crystal & system & theory & Mg Bader charge [e] & outward displacement Δz of the magnesium atom [Å] & shortest surface bond of the Mg atom [Å] & Nb(Mg–surface), remaining \\
\hline
MgCl2 (10-14) & top Mg atom (originally bonded to 5 Cl) carrying 1 I (the surface has 1 Cl fewer), surface unit cell of 1.56 nm² & r2SCAN+rVV10 & 1.72 & 0.08 & 2.40 & 4 \\